Computed values

We ran RPBE//rev-vdW-DF2 on an adlayer of atomic N on Si-terminated IrSi(011) (axes b < a < c) (1.57 nm² cell) (remark: not checked against measurements; the surface itself rearranges; the thin slab's top layer has slid) and found that its mean formation energy per adsorbate (10.8 per nm², against N2(g)) is 1.10 eV.
We ran rev-vdW-DF2 on MnP-type RhSi(011) (axes b < a < c), Si-terminated, with an atomic O adlayer (lateral cell area: 1.58 nm²) (remark: not checked against measurements; the surface itself rearranges; at best metastable in rev-vdW-DF2; lies above a mixture of thinner and denser layers in rev-vdW-DF2; may be far too high, as forms that rebuild the surface were set aside) and found that its mean formation energy per adsorbate (12.6 per nm², against O2(g)) is -2.47 eV.
We ran RPBE//rev-vdW-DF2 on an adlayer of NH on Ni(111) (0.85 nm² cell) (remark: not checked against measurements; the surface itself rearranges; lies above a mixture of thinner and denser layers in rev-vdW-DF2) and found that its mean formation energy per adsorbate (10.6 per nm², against NH3(g) and H2(g)) is 0.84 eV.
We ran rev-vdW-DF2 on an adlayer of CN on Co/Si-terminated CoSi(100) (1.17 nm² cell) (remark: not checked against measurements; the surface itself rearranges; at best metastable in rev-vdW-DF2; may be far too high, as forms that rebuild the surface were set aside) and found that its mean formation energy per adsorbate (11.9 per nm², against CH4(g), NH3(g) and H2(g)) is 3.02 eV.
We ran r2SCAN+rVV10//rev-vdW-DF2 on F adlayer on the Pt(111) surface (lateral cell area: 1.29 nm²) (remark: at best metastable in rev-vdW-DF2; may be far too high, as forms that rebuild the surface were set aside) and found that its mean formation energy per adsorbate (19.4 per nm², against F2(g)) is -1.37 eV.
When adsorbed layer of C atoms on Si-terminated tetragonal MoSi2(112) (lateral cell area: 1.24 nm²) is calculated with rev-vdW-DF2 (remark: not checked against measurements; the surface itself rearranges; at best metastable in rev-vdW-DF2), the mean formation energy per adsorbate (8.1 per nm², against CH4(g) and H2(g)) is 2.36 eV.
We ran rev-vdW-DF2 on Si-terminated NiSi2(111) with an adlayer of SiH (lateral cell area: 1.15 nm²) (remark: not checked against measurements; the surface itself rearranges) and found that its mean formation energy per adsorbate (7.8 per nm², against SiH4(g) and H2(g)) is -0.36 eV.
When an adlayer of atomic Mo on Mo/N-terminated β-Mo2N(001) (1.08 nm² cell) is calculated with rev-vdW-DF2 (remark: not checked against measurements; lies above a mixture of thinner and denser layers in rev-vdW-DF2), the mean formation energy per adsorbate (3.7 per nm², against Mo(s)) is 1.30 eV, the mean formation energy per adsorbate (5.6 per nm², against Mo(s)) is 1.12 eV, the mean formation energy per adsorbate (13.0 per nm², against Mo(s)) is 0.80 eV and the mean formation energy per adsorbate (16.7 per nm², against Mo(s)) is 0.57 eV.